Relaxed structures from a DFT study of Ni on Al's site in LaAlO3 (R-3c)

They can include metastable forms and reference structures, such as a clean host or a free molecule. Learned potentials proposed many of the starting structures, and made any amorphous part.

A periodic cell (Al31La32NiO96, charge -1, net moment 2 μB), relaxed in DD-r2SCAN (22.6% exact exchange):
160
Lattice="0 0 -13.0462 0 -12.3347 4.3487 -10.6821 6.1673 4.3487" pbc="T T T"
La -2.664 -4.624 -9.782
O -0.152 -4.623 -9.787
O -1.256 -2.179 -9.786
O -2.854 -0.026 -9.767
La -0.001 -9.251 -9.736
Al -0.001 -3.084 -8.697
Al -2.691 1.527 -8.68
O -1.503 -8.602 -7.663
La -2.646 -10.777 -7.594
La -5.344 -6.163 -7.607
O -2.524 -6.155 -7.61
La 0 -6.197 -7.594
O -4.087 -3.987 -7.609
O -6.752 -3.72 -7.61
O -1.418 -3.716 -7.613
O -5.179 -1.541 -7.61
La -2.67 -1.546 -7.61
O -6.76 0.629 -7.608
O -1.436 0.621 -7.575
O -4.098 0.914 -7.606
O -7.847 3.074 -7.604
O -9.418 5.225 -7.625
Ni -0.001 -9.251 -6.523
Al -2.673 -4.621 -6.521
Al -5.342 0 -6.523
Al -0.003 -0.002 -6.519
Al -8.01 4.621 -6.524
La -0.001 -12.305 -5.451
La -2.644 -7.723 -5.451
O -9.248 -0.621 -5.47
O -1.312 -10.227 -5.379
O -3.941 -9.888 -5.437
La -8.008 -7.71 -5.435
O -5.501 -7.711 -5.432
O -0.188 -7.627 -5.38
O -3.929 -5.532 -5.435
O -6.597 -5.267 -5.44
O -1.266 -5.225 -5.42
O -8.159 -3.09 -5.442
La -5.344 -3.09 -5.433
O -2.837 -3.074 -5.441
O -6.586 -0.913 -5.439
O -1.25 -0.911 -5.421
O -3.923 -0.628 -5.437
La -8.014 1.546 -5.435
O -5.504 1.541 -5.435
O -9.266 3.716 -5.432
Al -7.992 -1.527 -4.365
Al -5.342 -6.167 -4.348
Al -0.003 -6.143 -4.332
Al -2.671 -1.541 -4.348
Al -5.341 3.084 -4.348
La -0.001 -9.251 -3.309
La -5.339 -9.244 -3.263
O -2.525 -9.245 -3.254
O -4.086 -7.068 -3.256
O -6.755 -6.803 -3.261
O -10.495 -4.708 -3.316
O -5.183 -4.624 -3.264
La -2.676 -4.625 -3.261
O -1.418 -2.455 -3.26
O -6.743 -2.447 -3.259
O -4.082 -2.177 -3.263
O -9.372 -2.107 -3.317
O -7.83 0.026 -3.278
La -5.337 0 -3.258
O -2.519 -0.003 -3.261
O -9.427 2.179 -3.259
O -4.086 2.17 -3.273
O -6.753 2.462 -3.256
O -10.532 4.623 -3.258
La -8.019 4.624 -3.263
O -1.418 -6.777 -3.229
La -8.039 -4.611 -3.245
Al -2.672 -7.706 -2.171
Al -5.337 -3.084 -2.172
Al -0.001 -3.084 -2.174
Al -8.009 1.546 -2.176
Al -2.674 1.543 -2.177
La -2.665 -10.789 -1.086
O -0.149 -10.795 -1.083
O -3.932 -8.615 -1.086
O -1.262 -8.35 -1.085
O -6.596 -8.348 -1.088
O -8.16 -6.179 -1.086
La -5.34 -6.171 -1.089
O -2.834 -6.171 -1.073
La 0 -6.175 -1.086
O -6.562 -4.001 -1.069
O -1.252 -3.997 -1.086
O -3.914 -3.715 -1.094
La -8.038 -1.558 -1.102
O -5.496 -1.541 -1.087
La -2.676 -1.537 -1.084
O -0.168 -1.549 -1.091
O -9.262 0.648 -1.086
O -3.932 0.638 -1.089
O -6.597 0.91 -1.086
La -10.68 3.087 -1.089
O -8.166 3.086 -1.086
La -5.344 3.08 -1.087
O -9.18 -3.733 -1.034
Al -0.001 -9.251 0.001
Al -7.99 -4.635 0.017
Al -2.671 -4.626 0.001
Al -5.342 0 0.001
Al -8.012 4.626 0
La -0.001 -12.327 1.087
O -1.413 -9.894 1.083
O -5.178 -7.708 1.087
La -2.664 -7.712 1.087
O -6.756 -5.545 1.094
O -1.417 -5.527 1.09
O -9.427 -5.271 1.094
O -4.09 -5.255 1.087
O -7.834 -3.093 1.12
La -5.339 -3.08 1.088
O -2.517 -3.086 1.087
La -0.003 -3.087 1.09
O -9.417 -0.901 1.097
O -4.086 -0.91 1.087
O -6.751 -0.638 1.09
O -1.421 -0.648 1.087
O -10.515 1.549 1.092
La -8.008 1.537 1.086
O -5.187 1.541 1.088
O -6.77 3.716 1.095
O -9.431 3.997 1.087
Al -5.342 -6.167 2.175
Al -8.01 -1.543 2.178
Al -2.674 -1.546 2.177
Al -5.347 3.085 2.173
O -2.85 -9.241 3.23
O -1.266 -11.434 3.253
O -6.593 -7.08 3.263
O -1.256 -7.063 3.256
O -9.267 -6.807 3.26
O -3.927 -6.789 3.256
La -8.019 -4.622 3.263
O -5.505 -4.626 3.263
O -3.931 -2.462 3.257
O -9.27 -2.441 3.267
O -6.597 -2.17 3.274
O -8.165 0.003 3.262
La -5.346 0 3.259
O -6.601 2.177 3.264
O -9.265 2.455 3.261
Al -2.694 -7.699 4.333
Al -5.342 -3.084 4.35
Al -8.012 1.542 4.349
Al -10.68 6.143 4.333
O -4.122 -8.334 5.419
O -7.85 -6.163 5.423
O -9.421 -3.984 5.434
O -10.535 -1.539 5.432
La -8.019 -1.546 5.436
O -9.433 0.911 5.422
Al -8.012 -4.628 6.521
Al -10.681 0.002 6.521
O -9.265 -5.557 7.579

A periodic cell (Al31La32NiO96, charge +1), relaxed in r2SCAN:
160
Lattice="0 0 -13.1111 0 -12.3986 4.3704 -10.7375 6.1993 4.3704" pbc="T T T"
O -1.259 -7.11 -9.828
La -2.675 -4.645 -9.827
O -0.147 -4.647 -9.83
O -3.95 -2.457 -9.83
O -1.263 -2.195 -9.837
La -5.364 0.002 -9.831
O -2.83 0.001 -9.832
La -0.017 -0.002 -9.833
O -6.63 2.188 -9.832
Al 0 -3.096 -8.74
O -5.223 -1.552 -7.652
O -4.103 0.906 -7.654
O -7.896 3.094 -7.652
La -5.361 3.094 -7.654
O -1.432 -8.66 -7.647
La -5.371 -6.2 -7.64
O -2.531 -6.199 -7.645
La 0 -6.194 -7.649
O -4.108 -4.01 -7.649
O -1.42 -3.737 -7.648
La -8.053 -1.551 -7.639
La -2.694 -1.554 -7.648
O -6.792 0.638 -7.644
O -1.41 0.642 -7.642
O -9.467 5.296 -7.632
Al -0.032 -9.289 -6.577
Al -2.685 -4.65 -6.554
Al -5.369 0 -6.556
Al -8.047 4.617 -6.577
Al -0.025 -0.022 -6.533
O -1.249 -10.205 -5.454
O -3.942 -9.941 -5.47
O -5.523 -7.75 -5.457
O -0.145 -7.761 -5.463
La -2.693 -7.744 -5.462
O -9.317 -5.555 -5.456
O -3.951 -5.555 -5.454
O -6.633 -5.294 -5.464
O -1.263 -5.297 -5.465
O -8.202 -3.1 -5.459
La -5.369 -3.101 -5.471
O -2.839 -3.102 -5.462
La -0.001 -3.11 -5.457
O -6.629 -0.91 -5.453
O -1.264 -0.917 -5.454
O -9.316 -0.647 -5.463
O -3.945 -0.639 -5.47
La -8.054 1.54 -5.462
O -5.522 1.554 -5.465
La -2.689 1.553 -5.461
O -9.309 3.753 -5.46
Al -2.682 -10.848 -4.37
Al -10.736 -6.197 -4.365
Al -5.373 -6.198 -4.365
Al -8.053 -1.553 -4.365
Al -2.685 -1.55 -4.37
Al -5.372 3.102 -4.37
O -2.537 -9.3 -3.277
La -0.011 -9.285 -3.277
O -4.108 -7.104 -3.272
O -6.796 -6.837 -3.267
O -1.419 -6.845 -3.282
La -2.681 -4.653 -3.279
O -10.582 -4.647 -3.263
La -8.054 -4.649 -3.278
O -5.227 -4.643 -3.266
O -6.793 -2.463 -3.258
O -1.425 -2.461 -3.27
O -9.477 -2.202 -3.27
O -4.106 -2.182 -3.286
O -7.906 -0.002 -3.276
La -5.368 0.011 -3.283
O -2.531 0.002 -3.278
O -9.474 2.198 -3.274
O -4.107 2.197 -3.275
O -6.789 2.456 -3.281
La -8.061 4.634 -3.277
O -10.583 4.663 -3.282
Al -2.685 -7.749 -2.185
Al -5.345 -3.077 -2.207
Al -0.001 -3.099 -2.184
Al -8.054 1.55 -2.185
Al -2.685 1.55 -2.185
O -0.143 -10.855 -1.103
O -3.951 -8.653 -1.087
O -6.64 -8.381 -1.092
O -1.262 -8.394 -1.097
O -8.243 -6.171 -1.075
La -5.359 -6.213 -1.093
O -2.833 -6.198 -1.092
La -0.009 -6.193 -1.086
O -6.636 -4.056 -1.07
O -1.267 -4.005 -1.086
O -9.271 -3.722 -1.081
O -3.96 -3.742 -1.098
O -5.525 -1.563 -1.088
La -8.047 -1.534 -1.093
La -2.676 -1.546 -1.092
O -0.147 -1.548 -1.088
O -9.318 0.644 -1.088
O -3.95 0.638 -1.091
O -6.633 0.902 -1.096
O -8.202 3.102 -1.093
La -5.37 3.094 -1.09
Al -2.688 -4.65 0.001
Ni -8.054 -4.649 0.001
Al -10.736 -0.002 0.001
Al -5.37 -0.003 0
La -0.001 -12.397 1.101
O -1.419 -9.943 1.085
La -2.677 -7.754 1.093
O -5.225 -7.738 1.094
O -6.837 -5.576 1.082
O -1.428 -5.557 1.1
O -4.121 -5.293 1.085
O -9.472 -5.243 1.071
O -7.865 -3.128 1.076
La -5.353 -3.097 1.094
O -2.54 -3.101 1.092
La -0.006 -3.102 1.091
O -9.467 -0.918 1.093
O -4.107 -0.905 1.098
O -6.798 -0.653 1.091
O -1.42 -0.643 1.09
O -10.586 1.546 1.096
O -5.223 1.548 1.091
La -2.695 1.546 1.087
La -8.054 1.559 1.093
O -6.791 3.747 1.093
O -9.479 4.01 1.083
Al -5.338 -6.209 2.207
Al 0 -6.199 2.187
Al -8.061 -1.517 2.208
Al -2.685 -1.55 2.186
Al -5.37 3.1 2.185
O -1.262 -11.488 3.28
O -2.839 -9.299 3.275
O -6.63 -7.097 3.271
O -9.314 -6.835 3.259
O -3.938 -6.838 3.278
O -5.526 -4.651 3.264
La -8.054 -4.649 3.279
O -9.311 -2.462 3.268
O -6.641 -2.196 3.262
O -8.212 0.006 3.283
O -9.316 2.462 3.274
La -8.055 4.651 3.27
Al -8.055 -7.746 4.366
Al -2.685 -7.749 4.371
Al -10.735 -3.1 4.366
Al -5.372 -3.102 4.366
Al -8.054 1.55 4.371
O -4.111 -8.389 5.459
O -7.906 -6.199 5.46
O -9.475 -4.005 5.465
O -6.791 -3.744 5.457
O -10.584 -1.548 5.458
O -9.478 0.912 5.463
Al -8.054 -4.649 6.556
La -10.736 -3.099 7.641

A periodic cell (Al31La32NiO96, net moment 1 μB), relaxed in r2SCAN:
160
Lattice="0 0 -13.1111 0 -12.3986 4.3704 -10.7375 6.1993 4.3704" pbc="T T T"
Al -2.678 -1.54 -10.925
O -0.149 -4.631 -9.858
O -2.828 0.025 -9.853
La -0.013 -9.286 -9.811
O -1.264 -7.084 -9.821
O -3.933 -2.437 -9.806
O -1.248 -2.166 -9.836
O -6.614 2.2 -9.802
Al -5.369 -3.092 -8.736
Al 0 -3.099 -8.74
Al -2.702 1.546 -8.731
La -2.684 -10.835 -7.652
O -1.533 -8.671 -7.7
O -1.436 -3.75 -7.675
O -4.123 0.902 -7.676
O -2.554 -6.201 -7.636
La -0.018 -6.209 -7.649
O -4.121 -4.017 -7.643
O -5.214 -1.563 -7.618
La -2.683 -1.551 -7.648
O -6.806 0.616 -7.646
O -1.429 0.63 -7.65
O -7.908 3.085 -7.625
O -9.487 5.28 -7.641
Ni 0 -9.299 -6.555
Al -2.69 -4.647 -6.559
Al -5.369 0 -6.555
Al -8.049 4.647 -6.552
Al -8.06 -4.645 -6.545
O -3.926 -9.916 -5.48
La -2.682 -7.75 -5.488
La -8.051 -7.744 -5.461
O -5.52 -7.734 -5.484
O -0.173 -7.736 -5.494
O -6.626 -5.273 -5.462
O -1.251 -5.28 -5.469
O -8.206 -3.081 -5.472
La -5.365 -3.104 -5.463
O -2.83 -3.084 -5.485
La 0 -3.095 -5.464
O -9.31 -0.629 -5.461
O -3.932 -0.616 -5.464
La -8.055 1.552 -5.462
O -5.525 1.563 -5.493
O -1.227 -10.212 -5.434
O -9.314 -5.543 -5.429
O -3.939 -5.544 -5.441
O -6.615 -0.901 -5.435
O -1.252 -0.895 -5.439
O -9.302 3.75 -5.436
Al -5.369 -6.199 -4.37
Al -8.036 -1.545 -4.38
Al -2.685 -1.549 -4.37
Al -5.369 3.092 -4.375
La -5.374 -9.295 -3.278
O -2.533 -9.317 -3.268
O -4.113 -7.125 -3.279
O -6.799 -6.854 -3.3
O -1.424 -6.855 -3.311
O -5.218 -4.664 -3.257
La -2.687 -4.654 -3.279
La -8.057 -4.648 -3.253
O -6.813 -2.482 -3.26
O -1.437 -2.483 -3.275
O -9.511 -2.186 -3.307
O -4.125 -2.2 -3.309
O -7.911 -0.025 -3.257
La -5.37 -0.002 -3.275
O -9.49 2.167 -3.274
O -4.12 2.156 -3.296
O -6.806 2.438 -3.305
O -10.59 4.632 -3.252
La -8.055 4.641 -3.275
O -10.565 -4.662 -3.246
O -2.531 -0.02 -3.248
Al -2.678 -7.753 -2.195
Al -5.361 -3.103 -2.18
Al 0 -3.099 -2.185
Al -8.06 1.541 -2.185
Al -2.691 1.554 -2.191
La -2.679 -10.845 -1.091
O -0.143 -10.835 -1.112
O -3.935 -8.648 -1.076
O -6.618 -8.381 -1.097
O -1.252 -8.377 -1.101
La -10.72 -6.189 -1.092
O -8.184 -6.197 -1.105
La -5.358 -6.206 -1.093
O -2.823 -6.184 -1.123
La -0.001 -6.204 -1.09
O -1.241 -3.998 -1.065
O -3.913 -3.716 -1.108
La -8.055 -1.563 -1.089
O -5.51 -1.536 -1.112
La -2.688 -1.545 -1.094
O -0.153 -1.532 -1.117
O -9.312 0.644 -1.068
O -3.941 0.657 -1.072
O -6.627 0.921 -1.096
O -8.205 3.11 -1.114
La -5.38 3.097 -1.097
O -6.574 -4.013 -1.043
O -9.206 -3.727 -1.04
Al 0 -9.299 0
Al -8.019 -4.664 0.026
Al -2.678 -4.646 -0.005
Al -10.733 0.016 0.012
Al -5.369 0 0
Al -0.006 -0.015 -0.012
Al -8.06 4.647 0.005
La 0 -12.394 1.09
O -1.435 -9.955 1.064
O -5.219 -7.774 1.117
La -2.685 -7.75 1.085
O -6.796 -5.596 1.107
O -1.431 -5.57 1.09
O -9.475 -5.314 1.081
O -4.118 -5.3 1.057
La -10.726 -3.112 1.071
La -5.359 -3.097 1.097
O -2.534 -3.11 1.115
La -0.001 -3.104 1.095
O -9.481 -0.941 1.083
O -4.111 -0.921 1.096
O -6.797 -0.657 1.072
O -1.427 -0.644 1.069
O -10.586 1.532 1.118
La -8.051 1.545 1.094
O -5.229 1.537 1.112
O -6.826 3.717 1.108
O -9.498 3.998 1.066
O -7.871 -3.13 1.154
Al -10.733 -6.2 2.188
Al -5.369 -6.199 2.185
Al -0.005 -6.198 2.183
Al -8.047 -1.553 2.191
Al -5.378 3.104 2.18
O -2.867 -9.268 3.217
O -8.208 0.02 3.249
O -1.257 -11.457 3.287
O -6.62 -7.098 3.314
O -9.307 -6.828 3.281
O -3.943 -6.802 3.264
La -8.053 -4.648 3.285
O -5.52 -4.624 3.254
La -2.684 -4.641 3.275
O -9.304 -2.443 3.307
O -6.619 -2.155 3.297
La -5.368 0.002 3.276
O -9.301 2.483 3.276
Al -2.72 -7.734 4.345
Al -8.054 1.55 4.37
O -4.165 -8.385 5.414
O -6.804 -3.75 5.446
O -9.486 0.895 5.44
O -7.916 -6.214 5.493
La -5.38 -6.192 5.464
O -9.486 -4.021 5.472
O -10.596 -1.563 5.483
La -8.06 -1.553 5.462

A periodic cell (Al31La32NiO96, charge -1, net moment 2 μB), relaxed in r2SCAN:
160
Lattice="0 0 -13.1111 0 -12.3986 4.3704 -10.7375 6.1993 4.3704" pbc="T T T"
La -0.001 -9.299 -9.779
O -1.256 -7.109 -9.836
La -2.677 -4.647 -9.831
O -0.162 -4.646 -9.837
O -1.258 -2.181 -9.834
O -2.879 -0.026 -9.815
O -6.629 2.179 -9.83
Al -0.001 -3.1 -8.74
Al -2.706 1.535 -8.723
O -1.516 -8.66 -7.7
O -1.43 -3.728 -7.651
O -9.472 5.242 -7.665
La -2.658 -10.832 -7.63
La -5.372 -6.195 -7.645
O -2.525 -6.19 -7.646
La 0 -6.231 -7.63
O -4.113 -4.018 -7.648
O -6.792 -3.729 -7.646
La -2.683 -1.554 -7.647
O -5.193 -1.549 -7.648
O -6.801 0.62 -7.647
O -1.45 0.615 -7.612
O -4.125 0.929 -7.644
O -7.876 3.089 -7.64
Ni -0.001 -9.299 -6.555
Al -2.687 -4.645 -6.553
Al -5.369 0 -6.555
Al -0.003 -0.001 -6.552
Al -8.052 4.645 -6.557
La -0.001 -12.367 -5.48
O -3.954 -9.929 -5.465
O -5.54 -7.751 -5.46
La -2.657 -7.764 -5.48
La -8.049 -7.75 -5.463
O -3.944 -5.569 -5.462
O -6.627 -5.285 -5.467
O -8.213 -3.106 -5.468
La -5.371 -3.107 -5.46
O -2.863 -3.089 -5.47
O -6.614 -0.929 -5.466
O -9.289 -0.615 -5.497
O -3.937 -0.62 -5.463
O -5.546 1.549 -5.462
La -8.056 1.554 -5.463
O -9.308 3.728 -5.459
O -1.31 -10.291 -5.408
O -0.204 -7.668 -5.409
O -1.267 -5.242 -5.445
O -1.25 -0.924 -5.447
Al -5.369 -6.199 -4.37
Al -0.003 -6.173 -4.352
Al -8.032 -1.535 -4.387
Al -2.685 -1.549 -4.369
Al -5.369 3.1 -4.37
La -5.367 -9.291 -3.279
O -2.526 -9.292 -3.272
La -0.001 -9.299 -3.331
O -4.112 -7.113 -3.273
O -6.795 -6.83 -3.278
O -10.535 -4.731 -3.33
La -8.082 -4.634 -3.26
O -5.199 -4.648 -3.28
La -2.69 -4.649 -3.277
O -6.785 -2.469 -3.275
O -1.431 -2.479 -3.277
O -4.11 -2.179 -3.28
O -9.429 -2.107 -3.332
O -7.859 0.026 -3.295
La -5.364 0 -3.274
O -2.52 -0.004 -3.275
O -9.481 2.181 -3.276
O -4.112 2.171 -3.29
O -6.793 2.484 -3.271
O -10.577 4.646 -3.273
La -8.062 4.648 -3.279
O -1.429 -6.803 -3.244
Al -2.685 -7.747 -2.182
Al -5.365 -3.1 -2.183
Al -0.001 -3.1 -2.185
Al -8.051 1.554 -2.187
Al -2.687 1.551 -2.187
O -0.159 -10.851 -1.089
La -2.677 -10.844 -1.091
O -3.947 -8.669 -1.093
O -6.625 -8.381 -1.092
O -1.264 -8.385 -1.089
O -8.214 -6.209 -1.094
La -5.367 -6.204 -1.095
O -2.86 -6.203 -1.078
La 0 -6.208 -1.091
O -6.591 -4.03 -1.073
O -1.253 -4.029 -1.091
O -3.928 -3.725 -1.1
La -8.081 -1.566 -1.109
O -0.182 -1.557 -1.097
O -5.535 -1.549 -1.093
La -2.69 -1.544 -1.09
O -9.306 0.641 -1.093
O -3.948 0.633 -1.095
O -6.627 0.924 -1.09
La -10.735 3.104 -1.095
O -8.22 3.102 -1.091
La -5.372 3.096 -1.092
O -9.222 -3.738 -1.04
Al -0.001 -9.299 0.001
Al -8.03 -4.66 0.018
Al -2.685 -4.65 0.001
Al -5.369 0 0.001
Al -8.054 4.65 0
La -0.001 -12.39 1.092
O -1.425 -9.937 1.088
La -2.677 -7.753 1.092
O -5.192 -7.749 1.093
O -6.797 -5.586 1.099
O -1.43 -5.566 1.096
O -9.483 -5.289 1.097
O -4.118 -5.272 1.092
O -7.863 -3.112 1.127
La -5.367 -3.095 1.093
O -2.519 -3.102 1.092
La -0.003 -3.104 1.096
O -9.471 -0.917 1.099
O -4.112 -0.924 1.091
O -6.791 -0.633 1.096
O -1.432 -0.641 1.094
La -8.048 1.544 1.091
O -5.204 1.549 1.094
O -10.557 1.557 1.098
O -6.811 3.725 1.101
O -9.486 4.029 1.092
Al -5.369 -6.199 2.186
Al -8.052 -1.551 2.189
Al -2.688 -1.553 2.188
Al -5.374 3.1 2.184
O -2.875 -9.287 3.244
O -1.268 -11.482 3.273
O -6.621 -7.127 3.28
O -9.309 -6.833 3.275
O -3.942 -6.813 3.272
La -8.062 -4.645 3.279
O -5.547 -4.65 3.278
O -9.313 -2.461 3.283
O -3.946 -2.484 3.272
O -6.627 -2.17 3.291
O -8.219 0.004 3.276
La -5.374 0 3.276
O -9.307 2.479 3.278
Al -2.709 -7.738 4.353
Al -5.37 -3.1 4.371
Al -8.054 1.55 4.371
Al -10.736 6.173 4.353
O -4.148 -8.368 5.444
O -7.879 -6.195 5.45
O -9.488 0.924 5.448
O -9.475 -4.014 5.461
La -8.062 -1.554 5.463
O -10.58 -1.548 5.46
Al -8.054 -4.652 6.553
Al -10.736 0.001 6.553
O -9.31 -5.596 7.616
